## tetragonal Hf2Ti2VN5 (I4/mmm), (001) biaxial strain, ε = +2%
LDA results
density of states within about 0.2 eV of the Fermi level: 0.517 states/eV per atom

## ε-Fe2N-type W2C, (0001) biaxial strain, ε = -0.75%
optB86b-vdW results
density of states within about 0.2 eV of the Fermi level: 0.590 states/eV per atom
energy relative to the unstrained cell: 2.307 meV/atom
mean in-plane stress, positive in tension: -3.862 GPa